Simulation summary

SnFe$_{3}$Ta$_{2}$ [#194] / DFT-r2SCAN / field gradient Vzz (Sn) -4.05 ×10²¹ V/m² / field gradient's asymmetry (Sn) 0.00
YTh2B6C3 [P6/mmm] / DFT-r2SCAN / field gradient Vzz (B) 1.07 ×10²¹ V/m² / field gradient's asymmetry (B) 0.91 / quadrupole coupling size (B) 1.05 MHz / highest NQR line (B) 0.593 MHz / field gradient Vzz (C) 2.74 ×10²¹ V/m² / field gradient's asymmetry (C) 0.68
In$_{2}$Rh$_{2}$Ba [#70] / DFT-r2SCAN / field gradient Vzz (In) 20.9 ×10²¹ V/m² / field gradient's asymmetry (In) 0.66 / quadrupole coupling size (In) 391 MHz / highest NQR line (In) 62.8 MHz
AlPtSm [#62] / DFT-r2SCAN / field gradient Vzz (Al) -1.06 ×10²¹ V/m² / field gradient's asymmetry (Al) 0.28 / quadrupole coupling size (Al) 3.77 MHz / highest NQR line (Al) 1.11 MHz
Ga$_{2}$PdMg$_{6}$ [#189] / DFT-r2SCAN / field gradient Vzz (Pd) 0.38 ×10²¹ V/m² / field gradient's asymmetry (Pd) 0.00 / quadrupole coupling size (Pd) 6.10 MHz / highest NQR line (Pd) 1.83 MHz / field gradient Vzz (Ga) 7.90 ×10²¹ V/m² / field gradient's asymmetry (Ga) 0.00
Sr$_{5}$Si$_{3}$F [#140] / DFT-r2SCAN / field gradient Vzz (F) 0.69 ×10²¹ V/m² / field gradient's asymmetry (F) 0.00
TiCr$_{2}$Se$_{4}$ [#12] / DFT-r2SCAN / field gradient Vzz (Cr) -0.69 ×10²¹ V/m² / field gradient's asymmetry (Cr) 0.11 / quadrupole coupling size (Cr) 2.49 MHz / highest NQR line (Cr) 1.25 MHz / field gradient Vzz (Ti) -2.63 ×10²¹ V/m² / field gradient's asymmetry (Ti) 0.87
PdCa$_{2}$SrBa [#123] / DFT-r2SCAN / field gradient Vzz (Pd) 3.44 ×10²¹ V/m² / field gradient's asymmetry (Pd) 0.00 / quadrupole coupling size (Pd) 55.0 MHz / highest NQR line (Pd) 16.5 MHz
Ba$_{6}$Sb$_{2}$I$_{3}$Br [#12] / r2SCAN+rVV10 / field gradient Vzz (Sb) -3.25 ×10²¹ V/m² / field gradient's asymmetry (Sb) 0.72 / quadrupole coupling size (Sb) 42.7 MHz / highest NQR line (Sb) 11.8 MHz / field gradient Vzz (Br) -3.43 ×10²¹ V/m² / field gradient's asymmetry (Br) 0.08
Rb2Li2CoO4 [P-1] / r2SCAN+U / field gradient Vzz (Co) -5.16 ×10²¹ V/m² / field gradient's asymmetry (Co) 0.94 / quadrupole coupling size (Co) 52.4 MHz / highest NQR line (Co) 10.2 MHz
α-potassium tetrafluoroargentate(II) / DFT-r2SCAN / field gradient Vzz (K) 1.02 ×10²¹ V/m² / field gradient's asymmetry (K) 0.40 / quadrupole coupling size (K) 1.49 MHz / highest NQR line (K) 0.764 MHz / field gradient Vzz (Ag) 5.81 ×10²¹ V/m² / field gradient's asymmetry (Ag) 0.18
Ba2SnS4 [Ama2] / r2SCAN+rVV10 / field gradient Vzz (Sn) 3.44 ×10²¹ V/m² / field gradient's asymmetry (Sn) 0.14
AgSrSeBr [#166] / r2SCAN+rVV10 / field gradient Vzz (Se) 1.23 ×10²¹ V/m² / field gradient's asymmetry (Se) 0.00 / field gradient Vzz (Br) -1.52 ×10²¹ V/m² / field gradient's asymmetry (Br) 0.00 / quadrupole coupling size (Br) 11.4 MHz / highest NQR line (Br) 5.68 MHz
MnLiK$_{2}$Cl$_{6}$ [#164] / r2SCAN+U+rVV10 / field gradient Vzz (Cl) 11.6 ×10²¹ V/m² / field gradient's asymmetry (Cl) 0.15 / quadrupole coupling size (Cl) 22.9 MHz / highest NQR line (Cl) 11.5 MHz
Al$_{2}$Zn$_{2}$La [#129] / DFT-r2SCAN / field gradient Vzz (La) 5.41 ×10²¹ V/m² / field gradient's asymmetry (La) 0.00 / quadrupole coupling size (La) 26.9 MHz / highest NQR line (La) 5.77 MHz
Na$_{5}$Ca$_{2}$AlP$_{4}$O$_{16}$ [#9] / DFT-r2SCAN / field gradient Vzz (Al) -1.28 ×10²¹ V/m² / field gradient's asymmetry (Al) 0.16 / quadrupole coupling size (Al) 4.53 MHz / highest NQR line (Al) 1.35 MHz
MgAt2O6 [P21] / DFT-r2SCAN / field gradient Vzz (Mg) -0.85 ×10²¹ V/m² / field gradient's asymmetry (Mg) 0.78 / quadrupole coupling size (Mg) 4.09 MHz / highest NQR line (Mg) 1.12 MHz
BiSrNa$_{2}$H [#123] / r2SCAN+rVV10 / field gradient Vzz (Na) -0.08 ×10²¹ V/m² / field gradient's asymmetry (Na) 0.25 / quadrupole coupling size (Na) 0.201 MHz / highest NQR line (Na) 0.102 MHz / field gradient Vzz (Sr) 3.85 ×10²¹ V/m² / field gradient's asymmetry (Sr) 0.00
Y4PtBi [P21/m] / DFT-r2SCAN / field gradient Vzz (Bi) -21.9 ×10²¹ V/m² / field gradient's asymmetry (Bi) 0.06 / quadrupole coupling size (Bi) 223 MHz / highest NQR line (Bi) 37.2 MHz
Ag2Pb3Se4 [C2/m] / r2SCAN+rVV10 / field gradient Vzz (Ag) 3.51 ×10²¹ V/m² / field gradient's asymmetry (Ag) 0.37
GaAu$_{2}$Ca [#166] / DFT-r2SCAN / field gradient Vzz (Ca) -1.17 ×10²¹ V/m² / field gradient's asymmetry (Ca) 0.00 / quadrupole coupling size (Ca) 1.15 MHz / highest NQR line (Ca) 0.247 MHz / field gradient Vzz (Ga) 8.74 ×10²¹ V/m² / field gradient's asymmetry (Ga) 0.00
Cr$_{2}$TlRb$_{3}$O$_{8}$ [#164] / DFT-r2SCAN / field gradient Vzz (Tl) -7.51 ×10²¹ V/m² / field gradient's asymmetry (Tl) 0.00 / field gradient Vzz (Cr) -1.15 ×10²¹ V/m² / field gradient's asymmetry (Cr) 0.00 / quadrupole coupling size (Cr) 4.16 MHz / highest NQR line (Cr) 2.08 MHz
YZrCu [P4/nmm] / DFT-r2SCAN / field gradient Vzz (Y) 1.31 ×10²¹ V/m² / field gradient's asymmetry (Y) 0.00 / field gradient Vzz (Zr) 2.35 ×10²¹ V/m² / field gradient's asymmetry (Zr) 0.00 / quadrupole coupling size (Zr) 9.98 MHz / highest NQR line (Zr) 2.99 MHz
Bi$_{2}$CrZr$_{6}$ [#189] / DFT-r2SCAN / field gradient Vzz (Cr) 3.80 ×10²¹ V/m² / field gradient's asymmetry (Cr) 0.00 / quadrupole coupling size (Cr) 13.8 MHz / highest NQR line (Cr) 6.90 MHz / field gradient Vzz (Bi) 4.91 ×10²¹ V/m² / field gradient's asymmetry (Bi) 0.00
Co$_{4}$Sr$_{3}$RaO$_{12}$ [#1] / r2SCAN+U / field gradient Vzz (Ra) 29.4 ×10²¹ V/m² / field gradient's asymmetry (Ra) 0.20
SnGa$_{3}$Y$_{2}$ [#25] / DFT-r2SCAN / field gradient Vzz (Sn) -6.59 ×10²¹ V/m² / field gradient's asymmetry (Sn) 0.20
AgPdScY [#99] / DFT-r2SCAN / field gradient Vzz (Pd) -1.83 ×10²¹ V/m² / field gradient's asymmetry (Pd) 0.00 / quadrupole coupling size (Pd) 29.2 MHz / highest NQR line (Pd) 8.75 MHz / field gradient Vzz (Ag) -1.08 ×10²¹ V/m² / field gradient's asymmetry (Ag) 0.00
InVHfC [#186] / DFT-r2SCAN / field gradient Vzz (Hf) 16.4 ×10²¹ V/m² / field gradient's asymmetry (Hf) 0.00 / quadrupole coupling size (Hf) 1335 MHz / highest NQR line (Hf) 286 MHz / field gradient Vzz (V) 0.11 ×10²¹ V/m² / field gradient's asymmetry (V) 0.00
calcium zirconate [#62] / DFT-r2SCAN / field gradient Vzz (Ca) 2.82 ×10²¹ V/m² / field gradient's asymmetry (Ca) 0.86 / quadrupole coupling size (Ca) 2.78 MHz / highest NQR line (Ca) 0.548 MHz / field gradient Vzz (Zr) 5.07 ×10²¹ V/m² / field gradient's asymmetry (Zr) 0.49
Rh$_{3}$PrB$_{2}$ [#191] / DFT-r2SCAN / field gradient Vzz (Rh) 4.30 ×10²¹ V/m² / field gradient's asymmetry (Rh) 0.89 / field gradient Vzz (B) -0.27 ×10²¹ V/m² / field gradient's asymmetry (B) 0.00 / quadrupole coupling size (B) 0.268 MHz / highest NQR line (B) 0.134 MHz
SrIr2Si2 [P4/nmm] / DFT-r2SCAN / field gradient Vzz (Sr) 1.98 ×10²¹ V/m² / field gradient's asymmetry (Sr) 0.00 / quadrupole coupling size (Sr) 14.6 MHz / highest NQR line (Sr) 2.43 MHz
LaHfTaO6 [P-31c] / DFT-r2SCAN / field gradient Vzz (La) -2.03 ×10²¹ V/m² / field gradient's asymmetry (La) 0.00 / quadrupole coupling size (La) 10.1 MHz / highest NQR line (La) 2.16 MHz / field gradient Vzz (Hf) 10.8 ×10²¹ V/m² / field gradient's asymmetry (Hf) 0.00